First-principles data

At the HSE06 on r2SCAN geometries level, an O atom (bonded to 2 Ga and 1 Zn; 3.13 Å from the defect) at an O vacancy holding one H (charge +1; as H on metal; the missing O was bonded to 1 Ga and 2 Zn; nearest metals Zn at 1.8 Å, Zn at 2.6 Å, Ga at 3.5 Å, Zn at 3.6 Å and Zn at 3.6 Å) in amorphous InGaZnO4 (remark: such values missed their lab check; a learned potential made the glass; includes a lasting rearrangement of the glass; the sign means little, as η is near 1) shows a C_Q (e²qQ/h) of ¹⁷O of 4.44 MHz.